Calculated properties

LiAuThTe₃ in Cmcm; r²SCAN+rVV10; mean Bader charge on lithium atoms 0.90 e; mean Bader charge on gold atoms -0.63 e; mean Bader charge on thorium atoms 2.01 e; mean Bader charge on tellurium atoms -0.76 e
CsNiPu₂Se₄ in Cmcm; r²SCAN+rVV10; mean Bader charge on cesium atoms 0.77 e; mean Bader charge on nickel atoms 0.38 e; mean Bader charge on plutonium atoms 1.68 e; mean Bader charge on selenium atoms -1.13 e